crystal, case, functional, remark, result
corundum-type Ga2O3, "substitutional silicon on the gallium site, under the most favourable growth conditions for the dopant, Δμ_Si = -2.39 eV and Δμ_Ga = -0.17 eV relative to the elemental phases", r2SCAN with HSE06 band edges, not checked against measurements, formation energy with Fermi level at valence band top (charge +1) -2.61 eV; formation energy with Fermi level in mid gap -0.29 eV
2-atom cobalt nucleus on the clean RuO2(110) surface, "most stable configuration found, no reaction with the surface", r2SCAN+rVV10, "this method missed its lab check; rests on an intact structure that is metastable against reacting with the surface; the slab's magnetism may be an artefact; the reference is hcp Co, though this method puts fcc lower", energy per atom relative to the bulk metal 1.12 eV